## tetragonal Fe2BaP2 (I4/mmm)
PBEsol results
theoretical band gap E_g: 0.0 eV

## Sb2O5 (C2/c)
r2SCANh results
theoretical direct band gap: 2.34 eV
theoretical band-gap energy (incl. SOC): 2.32 eV
crystal density: 6.74 g/cm³
energy above the convex hull of competing phases: -129 meV/atom
observed: density = 6.7 g/cm³; Sb2O5 (phase not stated): band gap = 3.0 eV (anodic passive film on the metal)

## orthorhombic BeLiN (Pnma)
r2SCAN+rVV10 results
heat of formation: -0.9 eV/atom

## trigonal VTi3S4 (P-3m1)
r2SCAN+D4 results
average discharge voltage to a 0.05 V cutoff vs. Li metal: 0.67 V
gravimetric Li capacity (0.05 V lower cut-off): 664 mAh/g
ΔV/V_0 after Li uptake to a lower cutoff of 0.05 V: 106 %

## rhombohedral TaRbF6 (R-3)
an optimally tuned hybrid with spin-orbit coupling results
theoretical band gap E_g: 11.6 eV

## rhombohedral La4CNTeCl3 (R3m)
r2SCAN+D4 results
heat of formation: -1.7 eV/atom

## tetragonal Al2Cu4La (I4/mmm)
r2SCAN results
net spin moment: 0.0 μ_B/atom

## tetragonal ordered Ta0.5Nb0.5Ir (P4/mmm)
r2SCAN results
net spin moment: 0.0 μ_B/atom